ordered Cd0.4Hg0.6Te (space group #119)
functional: PET-OMat-S+D3(BJ) (machine-learned potential)
G_Hill: 11.77 GPa
Young's modulus E in the Hill approximation: 32.11 GPa
C11: 59.83 GPa
C12: 23.27 GPa
C13: 35.05 GPa
C33: 47.11 GPa

ScY3O6 (space group #148)
functional: GGA-PBEsol
G_Hill: 66.37 GPa
Young's modulus E in the Hill approximation: 174.3 GPa
C11: 262.8 GPa
C12: 96.37 GPa
C13: 120.1 GPa

Ta5W2 (space group I4/mmm)
functional: PET-OMat-S (machine-learned potential)
G_Hill: 56.27 GPa
Young's modulus E in the Hill approximation: 154.9 GPa
C11: 290.8 GPa
C12: 183.9 GPa
C13: 167.8 GPa
C33: 270.7 GPa

VRu8 (space group I4/mmm)
functional: PET-OMat-S (machine-learned potential)
G_Hill: 137.1 GPa
Young's modulus E in the Hill approximation: 353.3 GPa
C11: 493.8 GPa
C12: 120.1 GPa
C13: 220.2 GPa
C33: 394.9 GPa

YPt3Ge (space group P4mm)
functional: MACE-MPA-0 (machine-learned potential)
G_Hill: 44.61 GPa
Young's modulus E in the Hill approximation: 118.6 GPa
C11: 162.5 GPa
C12: 69.03 GPa
C13: 93.79 GPa
C33: 224.9 GPa

Mg3CdS3Se (space group #25)
functional: PET-OMAD-S (machine-learned potential)
G_Hill: 15.46 GPa
Young's modulus E in the Hill approximation: 42.33 GPa
ν (Hill average): 0.369
polycrystalline longitudinal sound velocity: 4.878 km s⁻¹
aggregate shear-wave velocity VS: 2.224 km s⁻¹
elastic Debye temperature θD: 259.0 K

Fe2CuSi (space group #225)
functional: GGA-PBEsol
remark: doubtful
G_Hill: 88.20 GPa
Young's modulus E in the Hill approximation: 234.4 GPa
ν (Hill average): 0.329
polycrystalline longitudinal sound velocity: 6.611 km s⁻¹
aggregate shear-wave velocity VS: 3.339 km s⁻¹
elastic Debye temperature θD: 506.3 K

Ag2Mg2Sr3Sb4 (space group #164), constrained to the Sr3Mg2Ag2As4 lattice
functional: PET-MAD-S 1.6 (machine-learned potential)
G_Hill: 40.24 GPa
Young's modulus E in the Hill approximation: 103.9 GPa
C11: 159.6 GPa
C12: 80.06 GPa
C13: 53.06 GPa
C33: 94.03 GPa

Bi2PbCa4O2 (space group #25)
functional: AM05
G_Hill: 28.21 GPa
Young's modulus E in the Hill approximation: 72.03 GPa
ν (Hill average): 0.277
polycrystalline longitudinal sound velocity: 3.865 km s⁻¹
aggregate shear-wave velocity VS: 2.147 km s⁻¹

PtCo4Fe (space group #191)
functional: PET-OMat-S (machine-learned potential)
G_Hill: 73.36 GPa
Young's modulus E in the Hill approximation: 193.8 GPa
C11: 321.5 GPa
C12: 139.2 GPa
C13: 90.73 GPa
C33: 339.2 GPa

BSe (space group #160)
functional: rev-vdW-DF2
G_Hill: 37.77 GPa
Young's modulus E in the Hill approximation: 90.72 GPa
C11: 247.6 GPa
C12: 38.92 GPa
C13: 7.49 GPa

NaGaP (space group C2/m)
functional: PET-OMat-S (machine-learned potential)
G_Hill: 18.60 GPa
Young's modulus E in the Hill approximation: 47.84 GPa
ν (Hill average): 0.286
polycrystalline longitudinal sound velocity: 4.463 km s⁻¹
aggregate shear-wave velocity VS: 2.442 km s⁻¹
elastic Debye temperature θD: 289.5 K